| crystal | symmetry | system | method | remark | result |
|---|---|---|---|---|---|
| Mg3(BO3)F3 | P63/m | negative charge carriers (e⁻) | r2SCAN + spin-orbit coupling | - | absolute Seebeck coefficient S(T = 600 K) at doping level N = 1e+18 cm⁻³ -498 μV K⁻¹; absolute Seebeck coefficient S(T = 600 K) at doping level N = 1e+19 cm⁻³ -302 μV K⁻¹; absolute Seebeck coefficient S(T = 600 K) at doping level N = 1e+20 cm⁻³ -127 μV K⁻¹ |
| omeiite (OsAs2) | - | hole transport | HSE06 + spin-orbit coupling | - | absolute Seebeck coefficient S(T = 600 K) at doping level N = 1e+18 cm⁻³ 711 μV K⁻¹; absolute Seebeck coefficient S(T = 600 K) at doping level N = 1e+19 cm⁻³ 513 μV K⁻¹; absolute Seebeck coefficient S(T = 600 K) at doping level N = 1e+20 cm⁻³ 318 μV K⁻¹; absolute Seebeck coefficient S(T = 600 K) at doping level N = 1e+21 cm⁻³ 140 μV K⁻¹ |
| Ge2SiO6 | C2/c | electrons | HSE06 + spin-orbit coupling | - | absolute Seebeck coefficient S(T = 600 K) at doping level N = 1e+18 cm⁻³ -492 μV K⁻¹; absolute Seebeck coefficient S(T = 600 K) at doping level N = 1e+19 cm⁻³ -296 μV K⁻¹; absolute Seebeck coefficient S(T = 600 K) at doping level N = 1e+20 cm⁻³ -123 μV K⁻¹ |
| LaY3Sc4O12 | Pm | hole transport | HSE06 + spin-orbit coupling | - | absolute Seebeck coefficient S(T = 600 K) at doping level N = 1e+18 cm⁻³ 730 μV K⁻¹; absolute Seebeck coefficient S(T = 600 K) at doping level N = 1e+19 cm⁻³ 532 μV K⁻¹; absolute Seebeck coefficient S(T = 600 K) at doping level N = 1e+20 cm⁻³ 338 μV K⁻¹; absolute Seebeck coefficient S(T = 600 K) at doping level N = 1e+21 cm⁻³ 168 μV K⁻¹ |
| Y2MgPdO6 | P21/c | hole transport | r2SCAN + spin-orbit coupling | - | absolute Seebeck coefficient S(T = 600 K) at doping level N = 1e+18 cm⁻³ 767 μV K⁻¹; absolute Seebeck coefficient S(T = 600 K) at doping level N = 1e+19 cm⁻³ 568 μV K⁻¹; absolute Seebeck coefficient S(T = 600 K) at doping level N = 1e+20 cm⁻³ 372 μV K⁻¹; absolute Seebeck coefficient S(T = 600 K) at doping level N = 1e+21 cm⁻³ 183 μV K⁻¹ |
| Ruddlesden–Popper La2Ag2Ti3O10 | - | negative charge carriers (e⁻) | r2SCAN + spin-orbit coupling | - | absolute Seebeck coefficient S(T = 600 K) at doping level N = 1e+18 cm⁻³ -532 μV K⁻¹; absolute Seebeck coefficient S(T = 600 K) at doping level N = 1e+19 cm⁻³ -334 μV K⁻¹; absolute Seebeck coefficient S(T = 600 K) at doping level N = 1e+20 cm⁻³ -141 μV K⁻¹; absolute Seebeck coefficient S(T = 600 K) at doping level N = 1e+21 cm⁻³ -71 μV K⁻¹ |
| Ca2ZrO4 | Pbam | electrons | r2SCAN + spin-orbit coupling | - | absolute Seebeck coefficient S(T = 600 K) at doping level N = 1e+18 cm⁻³ -620 μV K⁻¹; absolute Seebeck coefficient S(T = 600 K) at doping level N = 1e+19 cm⁻³ -423 μV K⁻¹; absolute Seebeck coefficient S(T = 600 K) at doping level N = 1e+20 cm⁻³ -234 μV K⁻¹; absolute Seebeck coefficient S(T = 600 K) at doping level N = 1e+21 cm⁻³ -91 μV K⁻¹ |
| Ag3VS4 | Pmn21 | electrons | HSE06 + spin-orbit coupling | - | absolute Seebeck coefficient S(T = 600 K) at doping level N = 1e+18 cm⁻³ -760 μV K⁻¹; absolute Seebeck coefficient S(T = 600 K) at doping level N = 1e+19 cm⁻³ -561 μV K⁻¹; absolute Seebeck coefficient S(T = 600 K) at doping level N = 1e+20 cm⁻³ -363 μV K⁻¹; absolute Seebeck coefficient S(T = 600 K) at doping level N = 1e+21 cm⁻³ -165 μV K⁻¹ |
| 6H-carborundum | - | hole transport | r2SCAN + spin-orbit coupling | - | absolute Seebeck coefficient S(T = 600 K) at doping level N = 1e+18 cm⁻³ 686 μV K⁻¹; absolute Seebeck coefficient S(T = 600 K) at doping level N = 1e+19 cm⁻³ 488 μV K⁻¹; absolute Seebeck coefficient S(T = 600 K) at doping level N = 1e+20 cm⁻³ 291 μV K⁻¹; absolute Seebeck coefficient S(T = 600 K) at doping level N = 1e+21 cm⁻³ 115 μV K⁻¹ |
| 6H-rubidium trifluorozincate | - | hole transport | HSE06 + spin-orbit coupling | The holes are so heavy that they may hop rather than move in bands, which the calculation assumes | absolute Seebeck coefficient S(T = 600 K) at doping level N = 1e+18 cm⁻³ 843 μV K⁻¹; absolute Seebeck coefficient S(T = 600 K) at doping level N = 1e+19 cm⁻³ 644 μV K⁻¹; absolute Seebeck coefficient S(T = 600 K) at doping level N = 1e+20 cm⁻³ 446 μV K⁻¹; absolute Seebeck coefficient S(T = 600 K) at doping level N = 1e+21 cm⁻³ 244 μV K⁻¹ |
| LaPdSb | P63/mmc | hole transport | HSE06 + spin-orbit coupling | - | absolute Seebeck coefficient S(T = 600 K) at doping level N = 1e+18 cm⁻³ -13 μV K⁻¹; absolute Seebeck coefficient S(T = 600 K) at doping level N = 1e+19 cm⁻³ -12 μV K⁻¹; absolute Seebeck coefficient S(T = 600 K) at doping level N = 1e+20 cm⁻³ 1 μV K⁻¹ |
| YIrGe2 | Immm | hole transport | HSE06 + spin-orbit coupling | - | absolute Seebeck coefficient S(T = 600 K) at doping level N = 1e+18 cm⁻³ -10 μV K⁻¹; absolute Seebeck coefficient S(T = 600 K) at doping level N = 1e+19 cm⁻³ -10 μV K⁻¹; absolute Seebeck coefficient S(T = 600 K) at doping level N = 1e+20 cm⁻³ -11 μV K⁻¹; absolute Seebeck coefficient S(T = 600 K) at doping level N = 1e+21 cm⁻³ -11 μV K⁻¹ |